ZrIr2In (P4/mmm), neutral Zr vacancy (VZr), 32-atom simulation cell, with respect to the elemental phases; r2SCAN-L (remark: doubtful: it includes the strain energy of another functional's geometry); defect formation energy 2.3 eV
IrPtSi (F-43m), neutral Pt vacancy (VPt), 48-atom simulation cell, with respect to the elemental phases; DFT (LDA) (remark: doubtful: it includes the strain energy of another functional's geometry); defect formation energy 2.9 eV
LaRu2GeSi (I4mm), neutral La vacancy (VLa), 25-atom simulation cell, with respect to the elemental phases; PET-MAD-S 1.6 (machine-learned potential); defect formation energy 4.7 eV
Hg10SSeTe8 (P1), neutral Te vacancy (site 3 of 8), 40-atom cell, from the pure elements; DFT-PBEsol; defect formation energy 1.4 eV
Ga8Se3S5 (P1), neutral S vacancy (VS) (site 2 of 5), 32-atom simulation cell, with respect to the elemental phases; r2SCAN+D3(BJ); defect formation energy 3.6 eV
ZnC4H4O4 (C2), neutral O vacancy (VO) (site 2 of 2), 52-atom simulation cell, with respect to the elemental phases; SCAN (remark: doubtful: it includes the strain energy of another functional's geometry); defect formation energy 4.5 eV
CuIn4 (C2/m), neutral C interstitial (C(i)), supercell size: 30 atoms, chemical potential limit: In-rich; r2SCAN+rVV10 (remark: doubtful: it includes the strain energy of another functional's geometry); defect formation energy 2.9 eV
Hf2NbS3Te3 (P3m1), neutral Hf interstitial, 36-atom cell, from the pure elements; DFT (LDA) (remark: doubtful: it includes the strain energy of another functional's geometry); defect formation energy -2.0 eV
CrAl (P4/nmm), neutral H interstitial, 32-atom cell, Al-rich; DFT-r2SCAN; defect formation energy 0.1 eV
calcium difluoride (CaF2) (P-62m), neutral H interstitial (H(i)), supercell size: 27 atoms, chemical potential limit: F-rich; DFT (LDA) (remark: doubtful: it includes the strain energy of another functional's geometry); defect formation energy 2.7 eV
LiH3O2 (C2/m), neutral H vacancy (VH) (site 2 of 2), 48-atom simulation cell, with respect to the elemental phases; rVV10; defect formation energy 2.9 eV
ZrVO4 (C2/m), neutral Ar interstitial, 36-atom cell, from the pure elements; DFT-r2SCAN; defect formation energy 1.1 eV
Sc5AlN6 (Pmmm), neutral Al vacancy (VAl), 48-atom simulation cell, with respect to the elemental phases; DFT-PBEsol; defect formation energy 7.3 eV
NbW6Mo5 (Immm), neutral W vacancy (next to 6 Mo and 2 Nb), 24-atom cell, from the pure elements; DFT-HSE06 (remark: doubtful: it includes the strain energy of another functional's geometry); defect formation energy 3.9 eV
ScPdSi (P31m), neutral Sc self-interstitial (Sc(i)), 27-atom simulation cell, with respect to the elemental phases; optB88-vdW (remark: doubtful: it includes the strain energy of another functional's geometry); defect formation energy 3.3 eV
Hf4SnSe9Te (Cm), neutral Hf vacancy (VHf) (site 3 of 4), 30-atom simulation cell, with respect to the elemental phases; HSE06+D3(BJ) (remark: doubtful: it includes the strain energy of another functional's geometry); defect formation energy 7.2 eV
La3Au8Al3 (P-1), neutral Al vacancy (VAl) (5-fold site), 28-atom simulation cell, with respect to the elemental phases; DFT-HSE06 (remark: doubtful: it includes the strain energy of another functional's geometry); defect formation energy 1.8 eV
potassium aurate(III) (KAuO2) (Cmcm), neutral K vacancy (VK), 48-atom simulation cell, with respect to the elemental phases; DFT-PBEsol; defect formation energy 3.5 eV
Ti4AuSbN2 (P-6m2), neutral Sb vacancy (VSb), 32-atom simulation cell, with respect to the elemental phases; DFT-HSE06 (remark: doubtful: it includes the strain energy of another functional's geometry); defect formation energy 0.5 eV
LaRhPdGa2 (P4/nmm), neutral Pd on the Rh site (PdRh), 30-atom simulation cell, with respect to the elemental phases; DFT-r2SCAN; defect formation energy 0.2 eV
MgZn6O7 (Cm), neutral Zn vacancy (VZn) (site 4 of 6), 28-atom simulation cell, with respect to the elemental phases; BEEF-vdW (remark: doubtful: it includes the strain energy of another functional's geometry); defect formation energy 5.4 eV
6H-perovskite Ba3CaRu2O9, neutral Ca on the Ba site (CaBa) (site 1 of 2), 30-atom simulation cell, with respect to the elemental phases; MACE-MPA-0 (machine-learned potential) (remark: not the ground state); defect formation energy 0.5 eV
Al8N7P (Cm), neutral N vacancy (VN) (site 1 of 7), 32-atom simulation cell, with respect to the elemental phases; MACE-MPA-0+D3(BJ) (machine-learned potential); defect formation energy 5.4 eV
Li2MgI4 (Cmmm), neutral I on the Mg site (IMg), 42-atom simulation cell, with respect to the elemental phases; DFT-r2SCAN; defect formation energy 5.4 eV